First-principles data

crystal & space group & system & functional & remark & result \\
\hline
triclinic Al3 Ga1 In1 P5 & P1 & neutral v$_\text{Ga}$, 40-atom supercell & DFT-HSE06 & doubtful: the cells may be in different spin or electronic states, so their differences needn't come from the stated change & calculated maximum gap around the Fermi energy 1.712 eV; calculated highest occupied to lowest unoccupied eigenvalue gap 0.000 eV \\
Y2Ga2Se & R-3m & (11-20) surface, 6.1 Å film & DFT-r2SCAN & - & surface energy σ 1.26 J/m² \\
Sc$_3$InTi$_2$Zn$_2$N$_2$ & Fmmm & - & BEEF-vdW & - & volume per atom 16.5 Å^3/atom \\
SrNiCu$_2$ & R$\bar{3}$m & (11$\bar{2}$0)-oriented surface, 6.2 Å slab & TM & - & work function φ 3.55 eV \\
Ag$_3$Al$_5$ & P4/mmm & (110)-oriented surface, 10.1 Å slab & DFT-PBEsol & - & surface energy σ 1.07 J/m² \\
Cs$_2$Rb$_2$OAt$_2$ & I4/mmm & - & TASK & - & calculated lowest direct bandgap 3.189 eV \\
Ti$_4$N$_2$AsSb & P$\bar{6}$m2 & substitutional selenium impurity at the nitrogen site, 1 in every 8 substituted & DFT-PBEsol & - & density of states N(E) averaged over approximately E$_F$ ± 0.4 eV 0.533 states/eV per atom \\
Rb$_2$Au$_2$SeTe & Amm2 & (010)-oriented surface, 7.0 Å slab & DFT-HSE06 & doubtful: the cells may differ in a second way, such as a distortion that only some of them made, so their differences needn't come from the stated change & calculated band-gap energy 2.60 eV \\
CsLiPbSe$_2$ & C2/m & (001)-oriented surface, 9.8 Å slab & DFT-r2SCAN & - & electron affinity 2.05 eV \\
AgAl$_3$ & Pmmn & (100)-oriented surface, 8.7 Å slab & vdW-DF-cx & - & density of states N(E) averaged over approximately E$_F$ ± 0.2 eV 0.379 states/eV per atom \\
chalcopyrite CdSiSb$_2$ & - & - & DFT-r2SCAN & - & enthalpy of formation 0.01 eV/atom \\
MnFe$_5$Ni$_6$ & C2/m & (100)-oriented surface, 12.2 Å slab & DFT-r2SCAN & doubtful: this method may have relaxed the cell to another structure than the given one & work function φ 4.77 eV \\
PtBiSb & P2$_1$3 & neutral antimony on the bismuth site, supercell of 24 atoms & TM & - & density of states N(E) averaged over approximately E$_F$ ± 0.4 eV 0.275 states/eV per atom \\
Ga$_8$P$_2$As$_3$Sb$_3$ & Pm & neutral arsenic on the gallium site (site 6 of 8), relative to the pure elements, supercell of 32 atoms & DFT-r2SCAN & - & formation energy 2.06 eV \\
CdZn2STe2 & I-4m2 & - & DFT-HSE06 & - & length of lattice vector a 4.270 Å; lattice parameter c 18.18 Å; theoretical density 5.316 g/cm3; mean NN distance 2.568 Å; shortest nearest-neighbor distance 2.448 Å \\
ordered Rb$_2$S$_{0.5}$Se$_{0.5}$ & P4/mmm & - & DFT-HSE06 & - & length of lattice vector a 5.600 Å; lattice parameter c 7.934 Å; theoretical density 3.023 g/cm3; mean NN distance 3.411 Å; shortest nearest-neighbor distance 3.401 Å \\
CaRu$_6$P$_4$ & P$\bar{6}$m2 & substitutional sulfur impurity at the phosphorus site (9-fold site), 1 in every 12 substituted & DFT-r2SCAN & - & substitutional energy 1.50 eV \\
Na$_3$CoO$_2$ & P4$_2$/mnm & (100)-oriented surface, 4.6 Å slab & DFT-HSE06 & - & electron affinity 1.21 eV \\
Ta$_2$CSb$_2$ & R$\bar{3}$m & freestanding sheet, 1L & DFT (LDA) & doubtful: it includes the strain energy of another functional's geometry & enthalpy of formation -0.32 eV/atom \\
SbSeCl & P2$_1$/m & freestanding sheet, 3L & PBEsol+D3(BJ) & - & average electron effective mass 0.24 m0 \\
Ti$_2$GaC & R3m & - & r2SCAN+SOC & doubtful: it includes the strain energy of another functional's geometry & enthalpy of formation -0.85 eV/atom \\
SrPtZn & - & (10$\bar{1}$0)-oriented film, film thickness ~12 Å, plane indexed on the ordered lattice, La replacing the outermost Sr atoms & DFT-r2SCAN & doubtful & density of states N(E) averaged over approximately E$_F$ ± 0.2 eV 0.424 states/eV per atom \\
TiRh$_4$Al$_5$ & P4/mmm & neutral missing titanium atom, relative to the pure elements, supercell of 40 atoms & MACE-MPA-0 (machine-learned potential) & - & formation energy 1.98 eV \\
P$_2$S$_7$ & P$\bar{1}$ & - & HSE06+D3 & - & length of lattice vector a 6.256 Å; b lattice parameter 6.522 Å; lattice parameter c 11.33 Å \\